DFT results

Compound & Space group & Case & Theory & Remark & Result \\
\hline
Cr2Se2ClI & Pmm2 & sheet, 2 layers & MS-B86bl & doubtful & conduction band minimum below the vacuum level 6.09 eV \\
orthorhombic NiGe & Pnma, #62 & (001)-oriented surface, thickness t = 11.5 Å & PET-OMat-S (machine-learned potential) & - & surface formation energy 1.25 J/m2 \\
HfZr4Zn5 & P4/mmm, #123 & (110)-oriented surface, thickness t = 7.0 Å & HSE & - & work function 4.19 eV \\
BaInBi & P3m1, #156 & - & HSE & - & calculated band gap 0.65 eV \\
Hf2TiMoN2 & Amm2, #38 & B incorporated on the N sublattice (next to 4 Hf, 1 Mo and 1 Ti), substituted fraction x = 1/8 & HISS & - & DOS within ~0.4 eV of EF 0.300 states/eV per atom \\
triclinic CaGe2O5 & - & C incorporated on the O sublattice (site 4 of 5), doped with 5% carbon & HSE & - & calculated widest gap in the density of states around EF 3.479 eV; calculated ε(lowest unoccupied) − ε(highest occupied) 3.479 eV; cell spin magnetic moment 2 μB \\
VMoF6 & R-3 & - & GGA-PBEsol & - & total magnetic moment per atom 0.62 μB per atom \\
RuCuZn2 & R-3m, #166 & - & r2SCAN+D3(BJ) & - & calculated band gap 0.00 eV \\
Cd2Zn5Te7 & R3m, #160 & neutral Te-site vacancy (site 2 of 7), 42-atom supercell, referenced to the pure elements & TM & doubtful: it includes the strain energy of another functional's geometry & ΔEf 3.16 eV \\
Zr6PdIn & Pm-3 & Cd substituting for In, 1 in 4 & r2SCAN+SOC & - & substitutional energy 0.83 eV \\
delafossite AgAlO2 & R-3m, #166 & Ta incorporated on the Ag sublattice, substituted fraction x = 1/7 & HSE & doubtful: differences from other cells or methods may come from unequal k-meshes, smearings or other settings & maximum local spin moment 0.689 μB \\
CrIrAl2 & Fm-3m & - & GGA-PBEsol & - & C12 150.0 GPa; C44 124.3 GPa; maximum local spin moment 2.624 μB; Poisson's ratio (Hill) 0.292; aggregate compressional wave velocity VP 5.789 km/s; transverse acoustic velocity vT in polycrystalline form 3.138 km/s \\